Task: estimate the ωB97M-V//ωB97X-D3(BJ) result for formation of the NH2⁻ fragment ion from gas-phase NiI(NH2)⁻ by neutral loss of NiI (remark: not checked against measurements).
Answer: 0 K dissociation energy 4.34 eV

Task: estimate the ωB97M-V//ωB97X-D3(BJ) result for the gas-phase dissociation PtMe3(OH)⁻ (in loosely held pieces) → PtMe2(OH) + CH3⁻ (remark: not checked against measurements).
Answer: 0 K dissociation energy 3.89 eV

Task: estimate the ωB97M-V//ωB97X-D3(BJ) result for the gas-phase dissociation TeO2F⁻ → TeO2⁻ + F (remark: not checked against measurements).
Answer: 0 K dissociation energy 4.59 eV

Task: estimate the ωB97M-V//ωB97X-D3(BJ) result for the dissociation of gas-phase AsN⁺ into As⁺ and N (parent molecule: arsenic mononitride) (remark: not checked against measurements; an atom's spin-orbit lowering may be too small).
Answer: 0 K dissociation energy 3.12 eV

Q: What does ωB97M-V//ωB97X-D3(BJ) give for gas-phase elimination of an atomic oxygen anion from RhOF2⁻ to leave RhF2 (remark: not checked against measurements; unsure, as CCSD(T) disagrees)?
A: The 0 K dissociation energy is 4.59 eV.

Q: What does ωB97M-V//ωB97X-D3(BJ) give for the gas-phase dissociation CFBr3⁺ (rearranged) → CBr3⁺ + F (remark: not checked against measurements)?
A: The 0 K dissociation energy is 1.98 eV.

Task: estimate the ωB97M-V//ωB97X-D3(BJ) result for the gas-phase dissociation NiH(dmap)⁻ → Ni(dmap) + H⁻ (dmap: 1-dimethylamino-2-propoxo) (remark: not checked against measurements).
Answer: 0 K dissociation energy 2.92 eV

Task: estimate the ωB97M-V//ωB97X-D3(BJ) result for the gas-phase dissociation GeH2(NMe2)⁺ → GeH(NMe2)⁺ + H (remark: not checked against measurements).
Answer: 0 K dissociation energy 3.52 eV

Q: What does ωB97M-V//ωB97X-D3(BJ) give for the gas-phase dissociation Ta(iPr)Cl4⁻ → Ta(iPr)Cl3⁻ + Cl (remark: not checked against measurements)?
A: The 0 K dissociation energy is 4.61 eV.

Task: estimate the ωB97M-V//ωB97X-D3(BJ) result for the gas-phase unimolecular decomposition of the ZnCl(OSiH3) cation to Zn(OSiH3) + Cl⁺ (remark: not checked against measurements).
Answer: 0 K dissociation energy 7.13 eV

Q: What does ωB97M-V//ωB97X-D3(BJ) give for the gas-phase dissociation SnH2(OH)⁻ → SnH2⁻ + OH (remark: not checked against measurements)?
A: The 0 K dissociation energy is 3.65 eV.

Q: What does ωB97M-V//ωB97X-D3(BJ) give for the gas-phase dissociation Ti(NMe2)(OH)2⁺ → Ti(NMe2)(OH)⁺ + OH (remark: not checked against measurements)?
A: The 0 K dissociation energy is 4.74 eV.